Computed values

Interstitial Ru in B-Nb2O5 (space group C2/c) was studied in r²SCAN, against HSE06's band edges, where its distance of the deepest charge transition level from the closer band edge equals 2.01 eV. A substitutional aluminum impurity at the tin site in tetragonal MgZnSn2As4 (space group I-4) was studied in a hydrogen-like model (on r²SCAN+rVV10's band mass) (remark: a hydrogen-like estimate), where its distance of the deepest charge transition level from the closer band edge equals 0.02 eV and its E_A − E_V for Al equals 0.02 eV. A substitutional nickel impurity at the copper site in orthorhombic Cu3PSe2S2 (space group Pmn21) was studied in r²SCAN, against HSE06's band edges, where its distance of the deepest charge transition level from the closer band edge equals 0.39 eV and its depth of the impurity acceptor level above the top of the valence band equals 1.18 eV. Interstitial H in BiSb7Te12 (space group C2/m) was studied in r²SCAN+rVV10, against HSE06's band edges, where its distance of the deepest charge transition level from the closer band edge equals 0.13 eV, its donor CTL below the CB minimum equals 0.13 eV, its energy of the defect's acceptor level (E_VBM = 0) equals 0.36 eV and its formation energy of H_i⁺ at the VBM equals 1.47 eV. Within r²SCAN+rVV10, against HSE06's band edges, hydrogen at an interstitial site in monoclinic Ag2ZrTe3 (space group C2/m) is found to have a distance of the deepest charge transition level from the closer band edge of 0.32 eV, a donor CTL below the CB minimum of 0.57 eV, an energy of the defect's acceptor level (E_VBM = 0) of 0.32 eV and a formation energy of H_i⁺ at the VBM of 1.32 eV. Within r²SCAN, against HSE06's band edges, Sb on Te's site in CuZn2AlTe4 (space group I-42m) is found to have a distance of the deepest charge transition level from the closer band edge of 0.53 eV and a depth of the impurity acceptor level above the top of the valence band of 0.53 eV. Within r²SCAN, against HSE06's band edges, a substitutional copper impurity at the aluminum site in triclinic Y4Al4O11 (space group P1) is found to have a distance of the deepest charge transition level from the closer band edge of 0.79 eV. Hydrogen at an interstitial site in cubic Sr3B2N4 (space group Pm-3m) was studied in r²SCAN+rVV10, against HSE06's band edges, where its distance of the deepest charge transition level from the closer band edge equals 0.65 eV, its donor CTL below the CB minimum equals 0.65 eV, its energy of the defect's acceptor level (E_VBM = 0) equals 2.42 eV and its formation energy of H_i⁺ at the VBM equals -0.99 eV. Within a hydrogen-like model (on r²SCAN+rVV10's band mass), hydrogen at an interstitial site in rhombohedral CdIn4As4Se (space group R3m) (remark: a hydrogen-like estimate) is found to have a distance of the deepest charge transition level from the closer band edge of 0.00 eV and a donor CTL below the CB minimum of 0.00 eV. Within a hydrogen-like model (on r²SCAN+rVV10's band mass), hydrogen at an interstitial site in tetragonal HgCdSe2 (space group P-4m2) (remark: a hydrogen-like estimate) is found to have a distance of the deepest charge transition level from the closer band edge of 0.00 eV and a donor CTL below the CB minimum of 0.00 eV. Zinc at an interstitial site in tetragonal CuGa3As2Te2 (space group P-4m2) was studied in r²SCAN+rVV10, against HSE06's band edges, where its distance of the deepest charge transition level from the closer band edge equals 0.26 eV. A substitutional lithium impurity at the zinc site in tetragonal Zn2SnSiP4 (space group I-4) was studied in a hydrogen-like model (on r²SCAN's band mass) (remark: a hydrogen-like estimate), where its distance of the deepest charge transition level from the closer band edge equals 0.04 eV and its energy of the defect's acceptor level (E_VBM = 0) equals 0.04 eV. Within r²SCAN+rVV10, against HSE06's band edges, hydrogen at an interstitial site in orthorhombic CsBa2As5 (space group Cmc21) is found to have a distance of the deepest charge transition level from the closer band edge of 0.31 eV, a donor CTL below the CB minimum of 0.72 eV, an energy of the defect's acceptor level (E_VBM = 0) of 0.31 eV and a formation energy of H_i⁺ at the VBM of 1.04 eV. Magnesium at an interstitial site in tetragonal AgCu2SbSe4 (space group I-42m) was studied in r²SCAN, against HSE06's band edges, where its distance of the deepest charge transition level from the closer band edge equals 0.06 eV. A substitutional antimony impurity at the tellurium site in rhombohedral Te7O6F30 (space group R-3) was studied in r²SCAN+rVV10, against HSE06's band edges, where its distance of the deepest charge transition level from the closer band edge equals 2.26 eV, its energy of the defect's acceptor level (E_VBM = 0) equals 2.51 eV, its defect capture barrier E_b (classical) equals 0.09 eV and its acceptor PL peak energy equals 0.75 eV. Within r²SCAN, against HSE06's band edges, a substitutional rubidium impurity at the strontium site in tetragonal SrTe3O8 (space group P42/m) is found to have a distance of the deepest charge transition level from the closer band edge of 0.46 eV and an energy of the defect's acceptor level (E_VBM = 0) of 0.46 eV. Within r²SCAN, against HSE06's band edges, Ga on Ge's site in Ag6GeO4(SO4) (space group I41/amd) is found to have a distance of the deepest charge transition level from the closer band edge of 0.21 eV, an energy of the defect's acceptor level (E_VBM = 0) of 0.21 eV, a defect capture barrier E_b (classical) of 0.17 eV and an acceptor PL peak energy of 0.37 eV. Copper at an interstitial site in tetragonal Cd2OSe (space group I-42d) was studied in r²SCAN, against HSE06's band edges, where its distance of the deepest charge transition level from the closer band edge equals 0.09 eV. A substitutional antimony impurity at the sulfur site in monoclinic Cu2ZnIn2S5 (space group Cm) was studied in r²SCAN, against HSE06's band edges, where its distance of the deepest charge transition level from the closer band edge equals 0.49 eV. Hydrogen at an interstitial site in orthorhombic BaErAuSe3 (space group Cmcm) was studied in r²SCAN+rVV10, against HSE06's band edges (remark: 4f levels left out), where its distance of the deepest charge transition level from the closer band edge equals 0.87 eV, its donor CTL below the CB minimum equals 0.87 eV and its energy of the defect's acceptor level (E_VBM = 0) equals 1.05 eV. A substitutional sodium impurity at the cadmium site in cubic MgCd3Te4 (space group P-43m) was studied in r²SCAN+rVV10, against HSE06's band edges, where its distance of the deepest charge transition level from the closer band edge equals 0.28 eV, its energy of the defect's acceptor level (E_VBM = 0) equals 0.28 eV, its defect capture barrier E_b (classical) equals 1.86 eV and its acceptor PL peak energy equals 1.44 eV. Hydrogen at an interstitial site in beta-As2Te3 was studied in r²SCAN+rVV10, against HSE06's band edges (remark: relaxed again to a volume 9% larger than its try's), where its distance of the deepest charge transition level from the closer band edge equals 0.13 eV, its donor CTL below the CB minimum equals 0.13 eV, its energy of the defect's acceptor level (E_VBM = 0) equals 0.39 eV and its formation energy of H_i⁺ at the VBM equals 1.17 eV. Within r²SCAN+rVV10, against HSE06's band edges, interstitial H in ZnInAsSe (space group R3m) is found to have a distance of the deepest charge transition level from the closer band edge of 0.33 eV, a donor CTL below the CB minimum of 0.33 eV, an energy of the defect's acceptor level (E_VBM = 0) of 0.69 eV and a formation energy of H_i⁺ at the VBM of 1.33 eV. Within r²SCAN+rVV10, against HSE06's band edges, hydrogen at an interstitial site in realgar (As4S4) is found to have a distance of the deepest charge transition level from the closer band edge of 1.26 eV, a donor CTL below the CB minimum of 1.28 eV, an energy of the defect's acceptor level (E_VBM = 0) of 1.62 eV and a formation energy of H_i⁺ at the VBM of 0.07 eV. P on S's site in HgCd2S3 (space group Cc) was studied in r²SCAN+rVV10, against HSE06's band edges, where its distance of the deepest charge transition level from the closer band edge equals 0.58 eV, its donor CTL below the CB minimum equals 0.95 eV, its energy of the defect's acceptor level (E_VBM = 0) equals 0.58 eV, its defect capture barrier E_b (classical) equals 1.83 eV and its acceptor PL peak energy equals 1.10 eV. Within r²SCAN+rVV10, against HSE06's band edges, aluminum at an interstitial site in orthorhombic Sb4Se3S3 (space group Pmc21) is found to have a distance of the deepest charge transition level from the closer band edge of 0.49 eV. B on Si's site in 8H-SiC (space group P63mc) was studied in r²SCAN, against HSE06's band edges, where its distance of the deepest charge transition level from the closer band edge equals 0.44 eV and its E_A − E_V for B equals 0.44 eV. Within r²SCAN, against HSE06's band edges, aluminum at an interstitial site in orthorhombic La3InO6 (space group Cmc21) is found to have a distance of the deepest charge transition level from the closer band edge of 1.31 eV. A gallium interstitial in cubic Bi3Ga5O12 (space group Ia-3d) was studied in r²SCAN, against HSE06's band edges, where its distance of the deepest charge transition level from the closer band edge equals 1.57 eV. A substitutional beryllium impurity at the aluminum site in orthorhombic ScAl3N4 (space group Amm2) was studied in r²SCAN, against HSE06's band edges, where its distance of the deepest charge transition level from the closer band edge equals 1.58 eV and its depth of the impurity acceptor level above the top of the valence band equals 1.58 eV. Aluminum at an interstitial site in ZnGeO3 ilmenite was studied in r²SCAN, against HSE06's band edges, where its distance of the deepest charge transition level from the closer band edge equals 0.11 eV. Within r²SCAN, against HSE06's band edges, gallium at an interstitial site in alumotantite (AlTaO4) is found to have a distance of the deepest charge transition level from the closer band edge of 0.89 eV.